## cubic ordered BeSe₀.₇₅S₀.₂₅ (P-43m)
PBE+D3 results
remark: doubtful: it includes the strain energy of another functional's geometry
ΔH_mix relative to BeSe (F-43m) and BeS (F-43m): -36.18 meV/atom